Simulation summary

alpha-Ti, Cr–vacancy pair moving on the Ti sublattice, path: the lowest for long-range travel within one plane | DFT (PBEsol) (remark: a rival form or path lies close; this method missed its lab check) | migration barrier at a hydrostatic volumetric strain of -1.5%: 0.523 eV | migration barrier at a hydrostatic volumetric strain of +1.5%: 0.502 eV | migration energy at -2% biaxial strain in the (001) plane: 0.530 eV | migration energy at +2% biaxial strain in the (001) plane: 0.493 eV | diffusion barrier for the most favourable orientation under uniaxial [100] loading, strain -1%: 0.520 eV | diffusion barrier for the most favourable orientation under uniaxial [100] loading, strain +1%: 0.570 eV
sinoite (Si₂N₂O), Ca diffusing interstitially, path: the lowest for long-range travel along one line, charge +2 | DFT (r2SCAN) (remark: not checked against measurements) | migration barrier at a hydrostatic volumetric strain of -1.5%: 1.054 eV | migration barrier at a hydrostatic volumetric strain of +1.5%: 0.985 eV | migration energy at -2% biaxial strain in the (001) plane: 1.076 eV | migration energy at +2% biaxial strain in the (001) plane: 0.949 eV | migration energy at -1% strain under uniaxial stress along [100]: 0.998 eV | migration energy at +1% strain under uniaxial stress along [100]: 1.048 eV